Within optB88-vdW//r2SCAN+rVV10, the reaction O-H* + Ru(PhEt)(Et-chd) → O-Ru(Et-chd)(PhEt·H)* (Ru(PhEt)(Et-chd) = (1-ethyl-1,4-cyclohexadiene)(ethylbenzene)ruthenium) on SiO₂(101) (α-cristobalite, 4.9 single SiOH/nm²) (in-plane cell area 1.63 nm²) (remark: r2SCAN+rVV10 missed its lab check on barriers; a lower path may exist) is found to have an Ea from the adsorbed state of 1.74 eV and an energy of the transition state with respect to the separated reactants of 0.58 eV. The reaction MoCl5 → MoCl4* + Cl* at a full inhibitor layer of (dimethylamino)dimethyl(3,3,3-trifluoropropyl)silane (bound by SiMe2(C2H4CF3)(NMe2) → SiC7H15NF3* + ½ H2; 2.0 per nm²), less one molecule per cell, on bare (110) face of molybdenum (supercell area 1.54 nm², p_gas = 10 Pa) was studied in transition-state theory on rev-vdW-DF2//r2SCAN+rVV10 (remark: not checked against measurements; an upper limit; its electronic state is in doubt; other bonds change too; with estimated vibrations), where its log10 of the net rate per site in s⁻¹ at 250 °C, for this reaction in the absence of competing ones equals 4.1, its log10 of the net rate per site in s⁻¹ at 400 °C, for this reaction in the absence of competing ones equals 4.1 and its log10 of the net rate per site in s⁻¹ at 550 °C, for this reaction in the absence of competing ones equals 4.0. The reaction [C4H10Si]H* + MoO2Cl2 → [C4H10Si]MoO2Cl* + HCl at a full inhibitor layer of butylsilane (bound by SiH3(nBu) → SiC4H11* + ½ H2; 5.6 per nm²), less one molecule per cell, on clean (100) surface of TiN (supercell area 1.78 nm², p_gas = 10 Pa) was studied in transition-state theory on r2SCAN+rVV10 (remark: not checked against measurements; from a constrained structure, not a true saddle; the rate leaves out the wait in a deeper state, so may be far too fast; the reference layer relaxed to a lower form; the top may be a constrained point on the way into the layer; with estimated vibrations), where its log₁₀ of the Arrhenius prefactor for the surface reaction starting from the adsorbed state, in s⁻¹, at 400 °C equals 12.2. Within transition-state theory on optB88-vdW//r2SCAN+rVV10, H2 adsorbed on amorphous Ta2O5 with 4.7 OH per nm², carrying the product of O-H* + Ru(acac)2(CO)2 → O-Ru(acac)(CO)2* + Hacac (in-plane cell area 1.27 nm²) (remark: not checked against measurements; one patch of a glass that a learned potential made; the precursor's own reaction is doubtful; the reference surface relaxed to a lower form; the slab has a lower form) is found to have an Arrhenius desorption activation energy of the intact molecule at 250 °C of 0.02 eV, a log10 k_des (k_des in s⁻¹) for desorption of the intact molecule at 150 °C of 12.1, a log10 k_des (k_des in s⁻¹) for desorption of the intact molecule at 250 °C of 12.2, a log10 k_des (k_des in s⁻¹) for desorption of the intact molecule at 350 °C of 12.2 and a log10 k_des (k_des in s⁻¹) for desorption of the intact molecule at 450 °C of 12.2. The reaction MoCl5 → MoCl5* (between the inhibitors) at a full inhibitor layer of butanal (bound by butanal → C4H7O* + ½ H2; 6.1 per nm²), less one molecule per cell, on bare (0001) face of cobalt (supercell area 1.47 nm², p_gas = 10 Pa) was studied in transition-state theory on optB88-vdW//r2SCAN+rVV10 (remark: not checked against measurements; from a constrained structure, not a true saddle; the adsorbed precursor is ionized, so this holds only at about one per cell; the inhibitors move aside, over an unknown barrier; the reference layer relaxed to a lower form; the top may be a constrained point on the way into the layer; with estimated vibrations), where its Arrhenius activation energy of the reaction from the adsorbed state at 400 °C equals 0.65 eV, its log10 of the rate constant from the adsorbed state in s⁻¹ at 400 °C equals 7.6 and its log10 of forward reaction events per site per second at 400 °C, disregarding the reverse reaction equals 3.8. The reaction O-H* + SiH3(nBu) → O-SiH2(nBu)* + H2 (SiH3(nBu) = butylsilane) on amorphous HfO₂ with 6.7×10¹⁴ OH/cm² (in-plane cell area 1.19 nm²) was studied in r2SCAN+rVV10 (remark: not checked against measurements; one patch of a glass that a learned potential made), where its reaction energy with the products still adsorbed, referenced to the separated reactants equals -1.41 eV, its reaction energy between isolated reactants and isolated products equals -1.33 eV, its reaction energy from the separated reactants to the separated products, with the surface annealed equals -1.46 eV and its energy of desorption of the volatile product equals 0.08 eV. Within transition-state theory on optB88-vdW//r2SCAN+rVV10, the reaction O-H* + HfCl4 → O-HfCl3* + HCl at a full inhibitor layer of (dimethylamino)trimethylsilane (bound by SiMe3(NMe2) + H* → SiC3H9* + C2H7N; 3.4 per nm²), less one molecule per cell, on Si(100)-2×1 fully covered by H–Si–Si–OH dimers with the same orientation along the row (supercell area 1.18 nm², p_gas = 10 Pa) (remark: not checked against measurements; from a constrained structure, not a true saddle; with estimated vibrations) is found to have a log10 of the net rate per site in s⁻¹ at 150 °C, for this reaction in the absence of competing ones of 0.1, a log10 of the net rate per site in s⁻¹ at 250 °C, for this reaction in the absence of competing ones of -0.1 and a log10 of the net rate per site in s⁻¹ at 350 °C, for this reaction in the absence of competing ones of -0.3. Within transition-state theory on optB88-vdW//r2SCAN+rVV10, tricarbonyl(trimethylenemethane)ruthenium adsorbed on a full inhibitor layer of butyl(dimethylamino)dimethylsilane (bound by SiMe2(nBu)(NMe2) → SiC8H20N* + ½ H2; 1.3 per nm²), less one molecule per cell, on bare (111) face of copper (supercell area 1.48 nm², p_gas = 10 Pa) (remark: not checked against measurements; with estimated vibrations) is found to have a common logarithm of the fraction of sites occupied by the intact molecule at equilibrium at 250 °C, disregarding reactions of -7.6.